Computed values

## amorphous mixed oxide of indium, gallium and zinc in the atomic proportions 3:2:1, O atom (bonded to 2 In and 2 Ga at 1.84 to 2.39 Å), defect-free, melt-quenched sample 5
r2SCAN with semicore states results
remark: such values missed their lab check; a learned potential made the glass
¹⁷O C_Q: 3.57 MHz

## amorphous In2O3, In atom (bonded to 6 O; 3.60 Å from the defect) at interstitial H (charge +1; as a hydroxyl; nearest metals In at 2.4 Å, In at 2.4 Å, In at 2.5 Å, In at 2.7 Å and In at 3.5 Å)
HSE06 on r2SCAN geometries results
remark: such values missed their lab check, which had only other elements; a learned potential made the glass; the structure isn't a minimum in HSE06
¹¹⁵In C_Q: 185 MHz

## clean Co(0001), Ga atom (in ClGa; bonded to Cl, and to 3 Co of the surface) of reacted GaCl3 (split into ClGa (on Co) and 2 × Cl (on Co)), 1.19 nm⁻² coverage
r2SCAN on r2SCAN+rVV10 geometries results
remark: other products may be lower
ground-state Bader charge of Ga: 0.66 e
Q_Bader of Ga (final state, incl. core-hole charge): 0.55 e
ΔN_Bader of the adsorbate (core-hole state minus ground state, overestimates charge transfer): 1.08

## V adatom on W(100)
r2SCAN+rVV10 results
remark: this method missed its lab check on metal adatoms; the program warned about an electronic state; the slab's magnetism may be an artefact
adatom binding energy relative to the free atom (negative = bound): -5.070 eV